{"compound": "SnLa2MgO6", "space_group": "R-3", "system": "zirconium on the lanthanum site (ZrLa), 1 out of 6", "method": "HSE06", "calculated widest gap in the density of states around E_F [eV]": 2.524, "calculated energy of the lowest unoccupied state relative to the highest occupied state [eV]": 1.168, "net spin magnetic moment per cell [μB]": 1, "highest spin moment of any atom [μB]": 0.351}
{"compound": "NbTi3(010)", "space_group": "Amm2", "system": "7.9 Å thick", "method": "PBEsol+DMFT", "maximum dynamically screened moment of a d shell in the paramagnetic state [μB]": 0.333, "largest instantaneous d-electron local moment [μB]": 1.861, "quasi-particle mass in units of the bare band mass": 1.253}
{"compound": "Sn2CaK2S4(010)", "space_group": "C2/m", "system": "6.0 Å thick", "method": "r2SCAN+rVV10", "electron affinity [eV]": 2.16}
{"compound": "anti-Ruddlesden–Popper Ca4As2O", "space_group": "I4/mmm", "method": "PBEsol", "reciprocal of the direction-averaged inverse hole effective mass [m₀]": 0.430}